First-principles data

| crystal | case | theory | remark | isotropic component of the aluminum-27 hyperfine interaction [MHz] | axial part b of the aluminum-27 hyperfine interaction (A∥ = A<sub>iso</sub> + 2b) [MHz] |
|---|---|---|---|---|---|
| AlN | (Hf<sub>Al</sub> + S<sub>N</sub>) complex, charge 0, spin 1, about C3v symmetry, nucleus: Al with 4 N at 1.86 to 1.96 Å, 2.78 Å from the atom with the most spin, mean of 3 alike | r2SCAN on HSE06 geometries | the isotropic part lacks core polarization | 5.33 | 0.38 |